Zr5Si3 (space group I4/mcm), (321) surface | r²SCAN | surface formation energy: 1.96 J/m2